melt-quenched amorphous Ga2O3–In2O3–SnO2–ZnO (21.3 mol% Ga2O3, 20.6 mol% In2O3, 41.1 mol% SnO2, 17 mol% ZnO) by r2SCAN+rVV10 (remark: a learned potential made the glass; this method failed its lab check; its conductivities tend to be low) => κAF at 600 K 0.937 W/(m K)
melt-quenched amorphous SiO2–TiO2–SrO (66 mol% SiO2, 25 mol% TiO2, 9 mol% SrO) by r2SCAN+rVV10 (remark: a learned potential made the glass; this method failed its lab check; its conductivities tend to be low) => κAF at 600 K 1.01 W/(m K)
melt-quenched amorphous Al2O3–Y2O3–Sc2O3–La2O3 (50 mol% Al2O3, 28 mol% Y2O3, 13 mol% Sc2O3, 9 mol% La2O3) by r2SCAN+rVV10 (remark: a learned potential made the glass; this method failed its lab check; its conductivities tend to be low) => κAF at 600 K 1.16 W/(m K)
amorphous Hf50Mg28Zr22 oxide by r2SCAN+rVV10 (remark: a learned potential made the glass; this method failed its lab check; its conductivities tend to be low) => κAF at 600 K 1.04 W/(m K)
melt-quenched amorphous ZnO–SiO2–SnO2–WO3 (47 mol% ZnO, 21 mol% SiO2, 17 mol% SnO2, 15 mol% WO3) by r2SCAN+rVV10 (remark: a learned potential made the glass; this method failed its lab check; its conductivities tend to be low) => κAF at 100 K 0.382 W/(m K), κAF at 150 K 0.492 W/(m K), κAF at 200 K 0.562 W/(m K), κAF at 250 K 0.610 W/(m K), κAF at 400 K 0.689 W/(m K), κAF at 500 K 0.715 W/(m K)
an amorphous solid of 34.0% Si, 66.0% Te by atoms by r2SCAN+rVV10 (remark: a learned potential made the glass; this method failed its lab check; its conductivities tend to be low) => κAF at 600 K 0.122 W/(m K)
melt-quenched amorphous ZrO2–HfO2–Nb2O5–Al2O3 (44.4 mol% ZrO2, 32.1 mol% HfO2, 14.2 mol% Nb2O5, 9.3 mol% Al2O3) by r2SCAN+rVV10 (remark: a learned potential made the glass; this method failed its lab check; its conductivities tend to be low) => κAF at 600 K 1.10 W/(m K)
melt-quenched amorphous Si0.66Zr0.22Ba0.12O0.48N0.93 by r2SCAN+rVV10 (remark: a learned potential made the glass; this method failed its lab check; its conductivities tend to be low) => κAF at 100 K 0.345 W/(m K), κAF at 150 K 0.501 W/(m K), κAF at 200 K 0.618 W/(m K), κAF at 250 K 0.706 W/(m K), κAF at 400 K 0.864 W/(m K), κAF at 500 K 0.919 W/(m K)
amorphous Hf62Y20Mg18 oxynitride with 30% N by r2SCAN+rVV10 (remark: a learned potential made the glass; this method failed its lab check; its conductivities tend to be low) => κAF at 100 K 0.392 W/(m K), κAF at 150 K 0.539 W/(m K), κAF at 200 K 0.649 W/(m K), κAF at 250 K 0.728 W/(m K), κAF at 400 K 0.854 W/(m K), κAF at 500 K 0.892 W/(m K)
amorphous Ge44Sb24Se32 by r2SCAN+rVV10 (remark: a learned potential made the glass; this method failed its lab check; its conductivities tend to be low) => κAF at 100 K 0.174 W/(m K), κAF at 150 K 0.184 W/(m K), κAF at 200 K 0.189 W/(m K), κAF at 250 K 0.191 W/(m K), κAF at 400 K 0.194 W/(m K), κAF at 500 K 0.194 W/(m K)
melt-quenched amorphous SiO2–P2O5–CaO (78 mol% SiO2, 9.9 mol% P2O5, 12.1 mol% CaO) by r2SCAN+rVV10 (remark: a learned potential made the glass; this method failed its lab check; its conductivities tend to be low) => κAF at 600 K 0.972 W/(m K)
melt-quenched amorphous Ta2O5–HfO2–TiO2 (53.8 mol% Ta2O5, 26.2 mol% HfO2, 20 mol% TiO2) by r2SCAN+rVV10 (remark: a learned potential made the glass; this method failed its lab check; its conductivities tend to be low) => κAF at 600 K 0.831 W/(m K)
amorphous Hf58Sr42 oxide by r2SCAN+rVV10 (remark: a learned potential made the glass; this method failed its lab check; its conductivities tend to be low) => κAF at 100 K 0.373 W/(m K), κAF at 150 K 0.487 W/(m K), κAF at 200 K 0.569 W/(m K), κAF at 250 K 0.625 W/(m K), κAF at 400 K 0.713 W/(m K), κAF at 500 K 0.739 W/(m K)
melt-quenched amorphous Ge13Te11Se27S49 (at.%) by r2SCAN+rVV10 (remark: a learned potential made the glass; this method failed its lab check; its conductivities tend to be low) => κAF at 100 K 0.117 W/(m K), κAF at 150 K 0.124 W/(m K), κAF at 200 K 0.127 W/(m K), κAF at 250 K 0.129 W/(m K), κAF at 400 K 0.131 W/(m K), κAF at 500 K 0.131 W/(m K)
melt-quenched amorphous TiO2–Bi2O3 (94.7 mol% TiO2, 5.3 mol% Bi2O3) by r2SCAN+rVV10 (remark: a learned potential made the glass; this method failed its lab check; its conductivities tend to be low) => κAF at 100 K 0.480 W/(m K), κAF at 150 K 0.717 W/(m K), κAF at 200 K 0.891 W/(m K), κAF at 250 K 1.01 W/(m K), κAF at 400 K 1.21 W/(m K), κAF at 500 K 1.28 W/(m K)
melt-quenched amorphous HfO2–Lu2O3–Al2O3 (84.4 mol% HfO2, 9.2 mol% Lu2O3, 6.4 mol% Al2O3) by r2SCAN+rVV10 (remark: a learned potential made the glass; this method failed its lab check; its conductivities tend to be low) => κAF at 600 K 0.951 W/(m K)
amorphous C71H15Si14 at 2.812 g/cm³ by r2SCAN+rVV10 (remark: a learned potential made the glass; the glass is under strong stress; this method failed its lab check; its conductivities tend to be low) => κAF at 100 K 0.395 W/(m K), κAF at 150 K 0.680 W/(m K), κAF at 200 K 0.936 W/(m K), κAF at 250 K 1.15 W/(m K), κAF at 400 K 1.58 W/(m K), κAF at 500 K 1.75 W/(m K)
amorphous Si66Ca34 oxynitride with 52% N by r2SCAN+rVV10 (remark: a learned potential made the glass; this method failed its lab check; its conductivities tend to be low) => κAF at 600 K 1.15 W/(m K)
melt-quenched amorphous Si0.81Al0.19O0.8N0.74 by r2SCAN+rVV10 (remark: a learned potential made the glass; this method failed its lab check; its conductivities tend to be low) => κAF at 600 K 1.52 W/(m K)
melt-quenched amorphous ZrO2–HfO2–La2O3–SiO2 (59.9 mol% ZrO2, 24.6 mol% HfO2, 7 mol% La2O3, 8.6 mol% SiO2) by r2SCAN+rVV10 (remark: a learned potential made the glass; this method failed its lab check; its conductivities tend to be low) => κAF at 100 K 0.420 W/(m K), κAF at 150 K 0.588 W/(m K), κAF at 200 K 0.709 W/(m K), κAF at 250 K 0.794 W/(m K), κAF at 400 K 0.926 W/(m K), κAF at 500 K 0.966 W/(m K)
melt-quenched amorphous As18Se43S39 (at.%) by r2SCAN+rVV10 (remark: a learned potential made the glass; this method failed its lab check; its conductivities tend to be low) => κAF at 100 K 0.126 W/(m K), κAF at 150 K 0.132 W/(m K), κAF at 200 K 0.135 W/(m K), κAF at 250 K 0.136 W/(m K), κAF at 400 K 0.137 W/(m K), κAF at 500 K 0.138 W/(m K)
melt-quenched amorphous Ta2O5–GeO2 (66.7 mol% Ta2O5, 33.3 mol% GeO2) by r2SCAN+rVV10 (remark: a learned potential made the glass; this method failed its lab check; its conductivities tend to be low) => κAF at 600 K 0.774 W/(m K)
melt-quenched amorphous 30Li2O·70GeO2 by r2SCAN+rVV10 (remark: a learned potential made the glass; this method failed its lab check; its conductivities tend to be low) => κAF at 100 K 0.423 W/(m K), κAF at 150 K 0.580 W/(m K), κAF at 200 K 0.684 W/(m K), κAF at 250 K 0.755 W/(m K), κAF at 400 K 0.868 W/(m K), κAF at 500 K 0.903 W/(m K)
melt-quenched amorphous Hf0.88Al0.12O0.95N0.66 by r2SCAN+rVV10 (remark: a learned potential made the glass; this method failed its lab check; its conductivities tend to be low) => κAF at 100 K 0.396 W/(m K), κAF at 150 K 0.540 W/(m K), κAF at 200 K 0.654 W/(m K), κAF at 250 K 0.740 W/(m K), κAF at 400 K 0.883 W/(m K), κAF at 500 K 0.929 W/(m K)
melt-quenched amorphous Ta2O5–TiO2 (83.5 mol% Ta2O5, 16.5 mol% TiO2) by r2SCAN+rVV10 (remark: a learned potential made the glass; this method failed its lab check; its conductivities tend to be low) => κAF at 600 K 0.813 W/(m K)
melt-quenched amorphous Ge21As19Sb22Se38 (at.%) by r2SCAN+rVV10 (remark: a learned potential made the glass; this method failed its lab check; its conductivities tend to be low) => κAF at 600 K 0.162 W/(m K)
melt-quenched amorphous In2O3–SnO2–ZnO–SiO2 (37 mol% In2O3, 32.9 mol% SnO2, 19.2 mol% ZnO, 11 mol% SiO2) by r2SCAN+rVV10 (remark: a learned potential made the glass; this method failed its lab check; its conductivities tend to be low) => κAF at 100 K 0.418 W/(m K), κAF at 150 K 0.546 W/(m K), κAF at 200 K 0.632 W/(m K), κAF at 250 K 0.691 W/(m K), κAF at 400 K 0.781 W/(m K), κAF at 500 K 0.807 W/(m K)
melt-quenched amorphous SnO2–Ga2O3–In2O3–WO3 (60.3 mol% SnO2, 14.1 mol% Ga2O3, 14.1 mol% In2O3, 11.5 mol% WO3) by r2SCAN+rVV10 (remark: a learned potential made the glass; this method failed its lab check; its conductivities tend to be low) => κAF at 100 K 0.430 W/(m K), κAF at 150 K 0.572 W/(m K), κAF at 200 K 0.669 W/(m K), κAF at 250 K 0.738 W/(m K), κAF at 400 K 0.846 W/(m K), κAF at 500 K 0.880 W/(m K)
melt-quenched amorphous Bi2O3–Ta2O5–HfO2 (30.5 mol% Bi2O3, 25.8 mol% Ta2O5, 43.8 mol% HfO2) by r2SCAN+rVV10 (remark: a learned potential made the glass; this method failed its lab check; its conductivities tend to be low) => κAF at 600 K 0.763 W/(m K)
amorphous Zr66Sc22Al6Nb6 oxide by r2SCAN+rVV10 (remark: a learned potential made the glass; this method failed its lab check; its conductivities tend to be low) => κAF at 600 K 1.30 W/(m K)
melt-quenched amorphous SiO2–Al2O3–B2O3 (78.8 mol% SiO2, 12.7 mol% Al2O3, 8.5 mol% B2O3) by r2SCAN+rVV10 (remark: a learned potential made the glass; the cells have voids; this method failed its lab check; its conductivities tend to be low) => κAF at 600 K 1.06 W/(m K)
amorphous Si81Ca19 oxynitride with 38% N by r2SCAN+rVV10 (remark: a learned potential made the glass; the cells have voids; this method failed its lab check; its conductivities tend to be low) => κAF at 600 K 1.18 W/(m K)